Calculated properties

1. clean (111) surface of copper, C atom (in C6H6N; bonded to N and 2 C) of the adsorbed product of the step aniline → NHPh* + H* (aniline dissociates at a bond to H), adsorbed at a surface density of 1.14 × 10¹⁴ per cm²: r2SCAN+rVV10 (remark: the product may have lower forms) C–N bond length 1.41 Å, C–C bond length 1.41 Å, vertical offset Δz from the highest non-H atom of the pre-adsorption surface 2.3 Å
2. beta-Si3N4 (P63/m), B-for-Si substitution neighboring a C-for-Si substitution, q = 0, point group C1: PBEsol at r2SCAN's lattice minimum C-N bond distance at the defect site 1.356 Å, mean separation of the defect's boron atom from 3 neighbouring nitrogen atoms 1.574 Å
3. Si(100)-(2×1), with one H on each dimer atom, C atom (in C10H24MoN3; bonded to N and 3 C; one of 2 alike) of the adsorbed product of the step Si-H* + Mo(NtBu)2(NMe2)2 → Si-Mo(NtBu)2(NMe2)* + HNMe2, coverage 0.85 per nm²: r2SCAN+rVV10 (remark: the product may have lower forms) C–N bond length 1.45 Å, C–C bond length 1.53 Å, vertical offset Δz from the highest non-H atom of the pre-adsorption surface 3.8 Å
4. dehydrated amorphous SiO2 with strained, exposed Si sites and 1.4 free OH/nm², C atom (bonded to 2 N, and to Si of the surface) of intact adsorbed 1,3-dimethylimidazol-2-ylidene, adsorbed at a surface density of 0.69 × 10¹⁴ per cm²: r2SCAN+rVV10 (remark: one small patch, and a learned potential made the glass; the surface is metastable, as it has a lower form) C–N bond length 1.35 Å, carbon–silicon bond distance to the surface 1.91 Å, vertical offset Δz from the highest non-H atom of the pre-adsorption surface 0.3 Å
5. α-Al2O3 (R-3c), C on O's site next to N on O's site, charge +3, C1 symmetry: HSE06 at r2SCAN's lattice d(C–N) at the defect 1.285 Å
6. w-AlN, interstitial C atom, charge state +2, C_3v symmetry: RPBE at r2SCAN's lattice d(C–N) at the defect 1.198 Å
7. clean (111) surface of iridium, C atom (bonded to N and 2 C, and to Ir of the surface; one of 2 alike) of intact adsorbed benzotriazole, adsorbed at a surface density of 0.98 × 10¹⁴ per cm²: r2SCAN+rVV10 C–N bond length 1.39 Å, shortest C–C bond 1.43 Å, maximum C–C bond length 1.46 Å, carbon–iridium bond distance to the surface 2.27 Å, vertical offset Δz from the highest non-H atom of the pre-adsorption surface 2.0 Å
8. monoclinic HfO2, C-for-O substitution neighboring a N-for-O substitution, net charge +1, oxygen site of coordination number 3, defect symmetry C1: RPBE at r2SCAN's lattice d(C–N) at the defect 1.300 Å
9. beta-Ga2O3, C-for-O substitution neighboring a N-for-O substitution, net charge +3, oxygen site of coordination number 3, defect symmetry C1: RPBE at r2SCAN's lattice (remark: the structure may be metastable in r2SCAN) d(C–N) at the defect 1.300 Å
10. gaseous bis(tert-butylimido)bis(dimethylamido)molybdenum (Mo(NtBu)2(NMe2)2), C atom (bonded to N and 3 C; one of 2 alike), molecule in vacuo: r2SCAN+rVV10 C–N bond length 1.44 Å, C–C bond length 1.53 Å
11. bare RuAl(110) surface, C atom (bonded to N and 3 C) of intact adsorbed tBuNH2, adsorbed at a surface density of 1.00 × 10¹⁴ per cm²: r2SCAN+rVV10 C–N bond length 1.50 Å, shortest C–C bond 1.52 Å, maximum C–C bond length 1.53 Å, vertical offset Δz from the highest non-H atom of the pre-adsorption surface 3.4 Å